Computed values

According to HSE06, a complex of Fe at an interstitial site and a substitutional Ga atom in diamond cubic elemental silicon (Fd-3m) (charge +1, spin 2, about Cs symmetry, nucleus: Si with 4 Si at 2.35 to 2.42 Å and 1 Fe at 2.46 Å, 2.46 Å from the atom with the most spin, mean of 2 alike) (remark: the isotropic part lacks core polarization) has a ²⁹Si HFC A<sub>xx</sub> (principal value of smallest magnitude) of 0.71 MHz, an intermediate-magnitude principal value of the ²⁹Si hyperfine tensor of 2.71 MHz and a largest-magnitude principal component of A(²⁹Si) of 4.92 MHz.

At the HSE06 level, a Ti atom occupying a Si lattice site in β-trisilicon tetranitride (charge -2, spin 1, about Cs symmetry, nucleus: Si with 4 N at 1.63 to 1.76 Å, 3.0 Å from the atom with the most spin, mean of 2 alike) (remark: the isotropic part lacks core polarization) shows a ²⁹Si HFC A<sub>xx</sub> (principal value of smallest magnitude) of -19.4 MHz, an intermediate-magnitude principal value of the ²⁹Si hyperfine tensor of -20.7 MHz and a largest-magnitude principal component of A(²⁹Si) of -22.6 MHz.

According to HSE06, Ni at an interstitial site in 4H-carborundum (P6<sub>3</sub>mc) (4H polytype, charge +1, spin 1/2, about Cs symmetry, nucleus: Si with 4 C at 1.85 to 2.06 Å and 1 Ni at 2.22 Å, 2.22 Å from the atom with the most spin, mean of 2 alike) (remark: the isotropic part lacks core polarization) has a ²⁹Si HFC A<sub>xx</sub> (principal value of smallest magnitude) of 12.2 MHz, an intermediate-magnitude principal value of the ²⁹Si hyperfine tensor of 15.8 MHz and a largest-magnitude principal component of A(²⁹Si) of 17.5 MHz.